BEEF-vdW run on AlBr3 [#14] finished: heat of formation = -1.1 eV/atom; vs measured: formation enthalpy = -527.2 kJ/mol (monoclinic, 298 K)
vdW-DF3-opt2 run on Cs3Cu2I5 [Pnma] finished: computed band-gap energy = 2.4 eV; vs measured: band gap = 3.8 eV (single crystal)
optB88-vdW run on BaSn2S5 [#56] finished: heat of formation = -1.0 eV/atom
PBE+D3 run on double perovskite Ba2GdNbO6 [#87] finished: heat of formation = -3.1 eV/atom